First-principles data

| Crystal | Symmetry | System | Method | Result |
|---|---|---|---|---|
| tetragonal V4Ir5Al | P4/mmm, tetragonal | 193Ir Mössbauer spectrum | DFT (r2SCAN) | mean isomer shift against Ir metal 1.05 mm/s |
| tetragonal MgGa | P4/mmm, tetragonal | - | DFT (r2SCAN) | states at the Fermi level per eV per atom of its element (Ga 4s) 0.079; states at the Fermi level per eV per atom of its element (Ga 4p) 0.40 |
| tetragonal LaPtCuSi2 | I-4m2, tetragonal | - | DFT (r2SCAN) | plasma frequency 5.14 eV; rms Fermi velocity 7.01 ×10⁵ m/s; resistivity times mean free path 13.3 ×10⁻¹⁶ Ω m²; lowest plasma frequency 4.67 eV; highest plasma frequency 5.97 eV; resistivity times mean free path along best axis 9.93 ×10⁻¹⁶ Ω m² |
| monoclinic Rb2PbCeO4 | P2/m, monoclinic | - | hybrid DFT (HSE06) | calculated band gap 2.70 eV |